DFT results

## Ga(iPr)3 adsorbed on bare Cu(111), coverage 0.67 per nm², intact
r2SCAN+rVV10 results
remark: at best metastable, as a reacted form is lower in r2SCAN+rVV10
shortest Ga_ads–Cu_surf bond distance: 2.69 angstrom
largest Δd(Ga-C) on adsorption: 0.087 angstrom
largest Δd(C-H) on adsorption: 0.030 angstrom
maximum adsorption-induced C–C bond length change: -0.016 angstrom

## pristine RuAl(110), intact adsorbed acetone, areal coverage of 1.00 per square nanometer
r2SCAN on r2SCAN+rVV10 geometries results
work function after adsorption: 4.10 eV

## W(CH3) adsorbed on Si-terminated tetragonal WSi2(112)
optB88-vdW//rev-vdW-DF2 results
remark: the same calculation in rev-vdW-DF2 missed its lab check
ΔE$_f$ (vs. W(s), CH$_4$(g), H$_2$(g)): 0.95 eV

## O vacancy in an m-HfO$_2$(010) stack contacted on both sides by W(110) electrodes, interface #2, 1.3 Å from the electrode's outermost atomic layer, first shell of 1 Hf and 3 W, 9.4×10¹³/cm²
LAK results
remark: one site in one model; includes a wider rearrangement of the stack; not checked against measurements
formation energy at the metal gate Fermi level, chemical potential from O$_2$ molecules: 4.44 eV
energy cost of moving oxygen from this site to an interstitial site deep in the electrode (negative when favourable): 5.24 eV
ΔE(O: this site → nearer interface), negative if favorable: 0.16 eV

## Yb-doped rocksalt AlN with 25% of the cation sites substituted, unstressed, disorder represented by a single Al$_{36}$Yb$_{12}$N$_{48}$ quasirandom cell
r2SCAN+rVV10 results
remark: the same calculation in HSE06 missed its lab check; 4f levels left out
calculated VBM–CBM gap (counting any defect levels): 2.36 eV

## the fcc Ir(111) / 12.1 N atoms per nm² / fcc Ir(111) junction, listed from the bottom up, close-packed rows parallel, the two leads aligned
PBEsol with spin–orbit coupling + Landauer transport results
remark: the same calculation in r2SCAN missed its lab check on sharp joins of pure metals; an idealized interface
Sharvin-corrected specific resistance: 1.02 fΩ m²
mean electron reflection probability: 64.8 %
Landauer–Büttiker conductance per unit area: 0.6378 ×10¹⁵ S/m²

## amorphous In-Ga-Zn oxide (In:Ga:Zn = 2:1:2), O atom (neighbours Ga at 1.83 Å (which has 5 O), Zn at 1.88 Å (4 O), In at 2.12 Å (6 O); 2.44 Å from the defect) at interstitial H (charge 0; as H on metal; nearest metals Zn at 1.7 Å, Zn at 2.0 Å, In at 3.1 Å, Ga at 3.1 Å and Zn at 3.3 Å)
HSE06 on r2SCAN geometries results
remark: a learned potential made the glass; the structure isn't a minimum in HSE06; this form is never the stable one in HSE06
oxygen-17 isotropic hyperfine coupling (HFC): -38.0 MHz
¹⁷O hyperfine tensor eigenvalue closest to zero: -9.0 MHz
¹⁷O hyperfine principal value (intermediate in magnitude): -9.0 MHz
principal value of A(¹⁷O) with the largest magnitude: -96.0 MHz

## SiH$_4$ adsorption complex on clean Ni(111), coverage 1.20 per nm², reacted: split into SiH3 (on Ni) and H (on Ni), 1 Si-H bond opened
RPBE results
remark: the same calculation in r2SCAN+rVV10 missed its lab check
energy of reactive adsorption from the gas phase, negative for exothermic adsorption: -1.46 eV

## a-In–Ga–Zn–O with cation ratio In:Ga:Zn = 1:3:6, Zn atom (bonded to 4 O at 1.85 to 2.25 Å), melt-quench model no. 3, without defects
LAK on r2SCAN geometries results
remark: such values missed their lab check; a learned potential made the glass; the sign means little, as η is near 1
⁶⁷Zn C_Q: -36.9 MHz

## trigonal NbLiO$_3$, point defect Ti$_{\mathrm{Li}}$
DD-RSH-CAM results
remark: this method missed its lab check on levels
emission linewidth at 300 K for hole capture by the +2 charge state: 0.78 eV

## pristine W(110), reaction [C3H7O]* + Hf(NMe2)4 → NMe2* + [C3H7O]Hf(NMe2)3 (Hf(NMe2)4 = tetrakis(dimethylamido)hafnium) at a full inhibitor layer of isopropanol (bound by iPrOH → C3H7O* + ½ H2; 4.0 per nm²), less one molecule per cell,, surface cell area 1.48 nm²
r2SCAN+rVV10 results
remark: not checked against measurements; from a constrained structure, not a true saddle
ΔE$_{TS}$ (vs. separated reactants): 0.62 eV
E$_{TS}$ − E$_{IS}$, with the adsorbed state as initial state (IS): 1.34 eV

## Co adatoms on a Co(0001) slab, supercell area of 0.85 nm²
r2SCAN+rVV10//rev-vdW-DF2 results
remark: not checked against measurements; lies above a mixture of thinner and denser layers in rev-vdW-DF2; its magnetic state may differ from rev-vdW-DF2's
average formation energy per adsorbed species at 9.4 per square nanometre, referred to solid cobalt: 0.50 eV
average formation energy per adsorbed species at 11.8 per square nanometre, referred to solid cobalt: 0.43 eV
average formation energy per adsorbed species at 14.1 per square nanometre, referred to solid cobalt: 0.30 eV
average formation energy per adsorbed species at 16.5 per square nanometre, referred to solid cobalt: 0.20 eV

## InGaZnO$_4$ (amorphous, low density, 5.24 g/cm³), O atom (bonded to 1 In, 1 Ga and 1 Zn at 1.80 to 2.10 Å), melt-quench model no. 2, without defects
r2SCAN with semicore states results
remark: such values missed their lab check; a learned potential made the glass
¹⁷O quadrupole coupling C_Q (eQV_zz/h): 4.79 MHz

## AgCu$_4$Zr (F$\bar{4}$3m), DFT-r2SCAN optimised crystal structure
r2SCAN + Boltzmann transport with a constant mean free path results
remark: this method missed its lab check; the mean Hall coefficient's sign depends on the scattering that is assumed
ordinary Hall coefficient R$_0$ in the weak-field limit at 295 K (negative for electron-like carriers): 0.720 ×10⁻¹⁰ m³/C

## gas-phase dissociation WPhCl5⁻ → WPhCl4⁻ + Cl
ωB97M-V//ωB97X-D3(BJ) results
remark: not checked against measurements; far from the other functionals
energy of dissociation at 0 K: 2.64 eV

## CuAu-I ordered In$_{0.5}$Ga$_{0.5}$As (P$\bar{4}$m2), point defect Ga$_{\mathrm{As}}$, ordered model with indium and gallium on alternate (001) planes (actual alloy mostly disordered), defect charge 0
r2SCAN results
remark: such values missed their lab check; one k-point can split like atoms by about 0.3 eV
initial-state As 3d core-level binding energy shift relative to the pristine crystal, averaged over 4 atoms at 3.9 Å from the defect center (lower value of 2 inequivalent site types at that distance): -0.09 eV
As 3d BE(defective) − BE(pristine), initial state only, 2-atom mean for the higher-valued of 2 kinds of site at 3.9 Å from the defect centre: 0.27 eV
mean initial-state As 3d binding energy shift of 2 atoms at 4.2 Å from the defect centre, relative to the pristine crystal: -0.08 eV
initial-state ΔBE(As 3d) vs. defect-free crystal (single atom at r = 4.6 Å from defect center): 0.00 eV

## unimolecular decomposition of NiHF(g) to NiH(g) and F(g)
r2SCAN-D4//ωB97X-D3(BJ) results
remark: not checked against measurements
D_0: 4.55 eV

## bare Ru(0001), reaction Ru(cymene)(chd) → C16H21Ru* + H* (by C-H scission; Ru(cymene)(chd) = (1,3-cyclohexadiene)(p-cymene)ruthenium) at a full inhibitor layer of acetylacetone (enol) (bound by Hacac → C5H7O2* + ½ H2; 2.5 per nm²), 1.57 nm² cell, gas at 10 Pa
transition-state theory on optB88-vdW//r2SCAN+rVV10 results
remark: not checked against measurements; the inhibitors move aside, over an unknown barrier; with estimated vibrations
Arrhenius activation energy of the surface reaction starting from the adsorbed state at 250 °C: 1.74 eV
log10 k$_{fwd}$ (k$_{fwd}$ in s⁻¹, adsorbed reactant) at 250 °C: -4.5
log10 of the reactive uptake coefficient at 250 °C: -12.7

## a-In–Ga–Zn–O with cation ratio In:Ga:Zn = 1:1:2, Zn atom (bonded to 4 O at 1.91 to 2.14 Å), melt-quench model no. 2, without defects
r2SCAN results
remark: such values missed their lab check; a learned potential made the glass
⁶⁷Zn C_Q: -19.3 MHz
asymmetry η$_Q$ of the quadrupole coupling tensor: 0.72

## aqueous Si-F bond hydrolysis in the halogen-etched Si model cluster SiH(SiH$_3$)$_2$-F, in neat water with 3 additional explicit waters, associative route
r2SCAN-D4/SMD//B3LYP-D4 results
remark: this method missed its lab check; the change with temperature is unreliable
log10 of the reaction rate per bond in 1/s from the Eyring equation for pure water at 80 °C: 3.0
log10 of the reaction rate per bond in 1/s from the Eyring equation for pure water at 160 °C: 3.2

## [CeF6]³⁻ trianion in the aqueous phase, octahedral coordination, spin doublet
ωB97M-V/SMD//B3LYP-D4 with no outer waters results
HOMO level: -6.780 eV
LUMO energy (may be a diffuse state): 0.744 eV
continuum solvation free energy ΔG$_{solv}$: -1743.6 kJ/mol
molecular dipole moment referenced to the center of mass: 0.02 D

## AlCl3F(ads) → AlCl3(ads) + F(ads) on Al-terminated Al3Ta(110)
optB88-vdW//rev-vdW-DF2 results
remark: the same calculation in rev-vdW-DF2 missed its lab check
activation energy (E$_a$) relative to the adsorbed reactant state: 0.34 eV

## reaction SiH$_3$N(CH$_3$)$_2$(g) + Si$_2$H$_6$(g) → CH$_3$N(CH$_3$)SiH$_2$SiH$_3$(g) + SiH$_4$(g)
transition-state theory with Eckart tunneling on ωB97M-V//ωB97X-D3(BJ) results
remark: not checked against measurements
log10(k$_∞$/k$_{coll}$) at 100 °C: -37.7
log10(k$_∞$/k$_{coll}$) at 200 °C: -31.0
log10(k$_∞$/k$_{coll}$) at 300 °C: -26.6
log10(k$_∞$/k$_{coll}$) at 400 °C: -23.6

## Ga$_2$O$_3$ (amorphous), H atom (neighbours Ga at 1.62 Å (which has 4 O), Ga at 2.13 Å (3 O); nearest O at 2.60 and 2.74 Å) at an O vacancy holding one H (charge 0; as H on metal; the missing O was bonded to 3 Ga; nearest metals Ga at 1.8 Å, Ga at 2.0 Å, Ga at 2.2 Å, Ga at 3.2 Å and Ga at 3.3 Å)
r2SCAN results
remark: not checked against measurements; a learned potential made the glass; this form is never the stable one in HSE06
A$_{iso}$(¹H): 41.1 MHz
smallest-magnitude principal value of the ¹H hyperfine tensor: 31.5 MHz
¹H hyperfine coupling tensor principal component (intermediate in magnitude): 33.3 MHz
¹H hyperfine interaction along the principal axis of strongest coupling: 58.4 MHz